First-principles data

1. HfO₂ (polar orthorhombic, Pca2_1) with Mg on 3.12% of cation sites and O-site vacancies of which 1.56% of O sites are compensating and 1.56% uncompensated, stress-free, one quasi-random Hf31MgO62 cell: r2SCAN+rVV10 (remark: not checked against measurements) a lattice parameter 5.218 Å, unit-cell edge b 5.011 Å, c-axis lattice constant 5.048 Å
2. aqueous cleavage of the Si-O bond of Si(OH)₃-OC(O)CH₃ (a cluster model of deposited SiO₂) by OH⁻, 3 further explicit waters, etchant at 1 mol/L, associative path: r2SCAN-D4/SMD//B3LYP-D4 (remark: this method missed its lab check) Gibbs free energy of the reactant complex relative to the separated reactants at 25 °C -27.1 kJ mol⁻¹, Gibbs activation energy ΔG‡ of TS1 measured from the separate reactants (2 H transfers with formation of the Si-O bond, 25 °C) 22.6 kJ mol⁻¹, G_rel of the intermediate (adduct, 25 °C, separated reactants as reference) -31.0 kJ mol⁻¹, Gibbs energy at 25 °C of the second transition state, where the silicon–oxygen bond breaks, referenced to infinitely separated reactants -26.1 kJ mol⁻¹, ΔG(separated reactants → product complex) at 25 °C -74.7 kJ mol⁻¹
3. Mg/Si co-substituted GaN in the layered hexagonal phase, kept flat, with cation-site fractions of 16.7% and 16.7%, respectively, clamped to the wurtzite phase's (0001) plane at -2% biaxial strain, one quasi-random Ga32Mg8Si8N48 cell: HSE06 on r2SCAN+rVV10 geometries (remark: not checked against measurements) energy difference from the wurtzite film, E − E_film(wurtzite) 616.7 meV per formula unit
4. aluminum nitride (AlN), nitrogen self-interstitial paired with a nitrogen self-interstitial, charge +1, spin 1/2, about C1 symmetry, nucleus: Al with 4 N at 1.87 to 1.88 Å, 2.76 Å from the atom with the most spin: HSE06 (remark: the isotropic part lacks core polarization) principal ²⁷Al hyperfine coupling of smallest magnitude 25.7 MHz, intermediate-magnitude principal value of the ²⁷Al hyperfine tensor 26.0 MHz, aluminum-27 A-tensor principal value with the largest magnitude 34.1 MHz
5. Y-doped tetragonal (P42/nmc) HfO₂ with Y on 6.25% of cation sites and compensating vacancies on 1.56% of O sites, clamped to the polar phase's (001) plane at +1% biaxial strain, in its own lowest orientation, one quasi-random Hf30Y2O63 cell: r2SCAN (remark: the same calculation in r2SCAN+rVV10 missed its lab check; the tetragonal cell is distorted, and is tetragonal only on average) energy relative to the polar o-phase (Pca2_1) film 29.2 meV per formula unit
6. gallium phosphide (GaP), oxygen substituting for phosphorus paired with magnesium substituting for gallium, in its lowest form at each charge: HSE06 (remark: not checked against measurements) V_rel (q = 0) -13.5 Å³, strain derivative of the formation energy in charge state 0 under tensile biaxial strain in the (001) plane 85 meV/%, strain sensitivity of the defect formation energy under [110] uniaxial tensile stress, signed minimum over orientations (q = 0) 35 meV/%, strain sensitivity of the defect formation energy under [110] uniaxial tensile stress, signed maximum over orientations (q = 0) 48 meV/%
7. intermediate complex in the ligand exchange WH(O)₂Cl + BH₃ → WH₂(O)₂ + BH₂Cl in the gas phase, singlet, whose only reacting bonds are the old W-Cl and the new W-H, off the path: PBE0-D3(BJ)//ωB97X-D3(BJ) (remark: not checked against measurements) ΔH(298 K) relative to separated reactants -147.0 kJ mol⁻¹
8. reaction CH₃C(O)OOH(aq) + SiF₃(Ge(SiH₃)₃)(aq) → CH₃COOH(aq) + SiF₃(OGe(SiH₃)₃)(aq), undissociated molecules at 1 mol/L in pure water, no explicit solvent: PBE0-D3(BJ)/SMD//B3LYP-D4 (remark: checked against only a few measurements) Gibbs free energy of reaction at 25 °C -424.2 kJ mol⁻¹
9. gaseous dmamp, name: 1-dimethylamino-2-methyl-2-propoxyl radical: binary-encounter-Bethe (BEB) theory on G0W0 levels//ωB97X-D3(BJ) (remark: not checked against measurements) total ionization cross section at an incident electron energy of 10 eV 0.302 Å², total ionization cross section at an incident electron energy of 12 eV 0.847 Å², total ionization cross section at an incident electron energy of 15 eV 2.51 Å², total ionization cross section at an incident electron energy of 20 eV 7.12 Å², total ionization cross section at an incident electron energy of 30 eV 14.1 Å², total ionization cross section at an incident electron energy of 50 eV 20.0 Å²
10. elementary step Rh(acac)3* → Rh(CH₃C(O)CHC(CH₂)O)(acac)2* + H* on Rh(111) with 11.4 Al nm⁻² preadsorbed, 1.57 nm² cell, acac: acetylacetonate: RPBE//rev-vdW-DF2 (remark: the layer has a lower arrangement that the search missed; the surface itself rearranges; the search may have missed a lower arrangement of the layer) ETS relative to the gas-phase reactant 0.67 eV, ΔETS relative to the clean surface (gas-phase reference for both) -1.39 eV
11. AlH(CH₃)₂* → AlH(CH₃)* + CH₃* step on a mixed Al/Sc-terminated Al₃Sc(111) slab carrying 5.2 co-adsorbed I per nm², 1.16 nm² cell: r2SCAN+rVV10//rev-vdW-DF2 (remark: the same calculation in rev-vdW-DF2 missed its lab check on clean surfaces' barriers; an adsorbed state may be short-lived; only an estimate, as no saddle converged) activation energy from the adsorbed reactant 0.77 eV
12. gaseous WCl6, name: tungsten hexachloride: G0W0@ωB97X-D3(BJ)//ωB97X-D3(BJ) (remark: not checked against measurements) ionisation energy of occupied level 7, counted from the highest, degenerate levels grouped 25.3 eV, ionisation energy of occupied level 8, counted from the highest, degenerate levels grouped 26.2 eV
13. monoclinic HfO2 [P21/c], Nb on Hf's site next to a vacancy of O, charge -1, spin 1, on the O site with 4 Hf at a mean 2.20 Å, about C1 symmetry, nucleus: Nb with 6 O at 2.12 to 2.26 Å, part of the defect and with the most spin: PBEsol on HSE06 geometries atomic spin population (Voronoi partitioning) 1.291 electrons
14. product complex of the gas-phase ligand exchange Co(acac)2 + AlH(CH3)2 → CoH(acac) + Al(acac)(CH3)2, quartet; acac: acetylacetonate: ωB97X-D3(BJ) r_Al–O (bond formed during the reaction) 1.87 Å, aluminum-oxygen bond order from Mayer analysis for the bond that the reaction forms 1.18
15. polar orthorhombic (Pca21) ZrO₂ with La on 6.25% of the cation sites and compensating vacancies on 1.56% of the O sites, clamped to the polar phase's (111) plane at +1% biaxial strain, in its own lowest orientation, one quasi-random Zr30La2O63 cell: HSE06 on r2SCAN+rVV10 geometries (remark: not checked against measurements) energy relative to the polar o-phase (Pca2_1) film 0.0 meV per formula unit
16. In-Zn-O in the amorphous phase (In:Zn at. ratio 2:1), O atom (bonded to 2 In and 2 Zn; 3.75 Å from the defect) at interstitial H (charge -1; as a hydroxyl; nearest metals Zn at 2.2 Å, In at 2.3 Å, In at 2.4 Å, In at 2.6 Å and Zn at 2.7 Å): r2SCAN (remark: not checked against measurements; a learned potential made the glass; it may ionize in a larger cell; metals trap two of the electrons, and in HSE06 such forms are almost never as stable as charge +1; includes a lasting rearrangement of the glass; without the cell's charged background, about 0.2 eV higher per unit of positive charge; with the core hole its sign may differ) O 1s BE shift (initial state only) vs. mean O BE of the defect-free film -0.14 eV, initial-state O 1s core-level binding energy shift relative to the same atom in the defect-free structure 0.09 eV